DFT results

With HISS, we obtain for O vacancy with added F near the amorphous Al2O3/amorphous InGaZnO4 interface (5.1 Å from interface 1 on the amorphous Al2O3 side) (remark: one site in one model; a nearby site is lower; a lower state of another sort isn't counted; a lower structure may be missing; not checked against measurements) a detachment energy of fluorine as a free atom when the Fermi level lies at the valence band edge of amorphous InGaZnO4 of 3.18 eV, an energy released on binding a free F atom, with the Fermi level at mid-gap of amorphous InGaZnO4 of 4.96 eV and a dissociation energy for release of a free F atom, E_F = E_CBM of a-InGaZnO4 of 6.74 eV.

Calculations on N on O's site with added F near the interface of amorphous SiO2 on amorphous InGaZnO4 (model 2) (6.4 Å into the amorphous InGaZnO4 from interface 1) with HISS (remark: one site in one model; includes a wider rearrangement of the stack; not checked against measurements) yield a F binding energy at fixed charge state q = +2 (free-atom reference, positive = bound) of 2.63 eV and a F binding energy at fixed charge state q = 0 (free-atom reference, positive = bound) of 2.94 eV.